Within PBE, YGaAl₂O₆ (space group R32) (+3% (0001) biaxial strain) is found to have a relative change in the (0001) interplanar spacing of -2.049 %.

CdI2-type HfS₂ (+1% (0001) biaxial strain) was studied in PBE+D3(BJ), where its relative change in the (0001) interplanar spacing equals -0.387 %.

Mo2S3Se (space group P3m1) (+1.5% biaxial strain in the (0001) plane) was studied in PBE+D3(BJ), where its relative change in the (0001) interplanar spacing equals -0.516 %.

TiS2 (space group P-3m1) (+3% biaxial strain in the (0001) plane) was studied in PBE+D3(BJ), where its relative change in the (0001) interplanar spacing equals -1.135 %.

4H-Ag (+1.2% (0001) biaxial strain) was studied in PBEsol, where its relative change in the (0001) interplanar spacing equals -1.000 %.

Within PBE+D3(BJ), In2Ga2SSe3 (space group P3m1) (+4.5% biaxial strain in the (0001) plane) is found to have a relative change in the (0001) interplanar spacing of -2.989 %.

WMoSe2Te2 (space group P-6m2) (-0.75% biaxial strain in the (0001) plane) was studied in PBE+D3(BJ), where its relative change in the (0001) interplanar spacing equals 0.321 %.

Sb3As (space group R-3m) (+3% biaxial strain in the (0001) plane) was studied in PBE, where its relative change in the (0001) interplanar spacing equals -3.465 %.

Ru3Ni (space group P-6m2) (+2% biaxial strain in the (0001) plane) was studied in PBE, where its relative change in the (0001) interplanar spacing equals -1.172 %.

Within PBEsol, Ga6N5P (space group P3m1) (+1% biaxial strain in the (0001) plane) is found to have a relative change in the (0001) interplanar spacing of -0.468 %.

Cr₃FeO₆ (space group R3) (-1% (0001) biaxial strain) was studied in PBE, where its relative change in the (0001) interplanar spacing equals 1.077 %.

CdGeO3 (space group R-3c) (-2% biaxial strain in the (0001) plane) was studied in PBEsol, where its relative change in the (0001) interplanar spacing equals 1.437 %.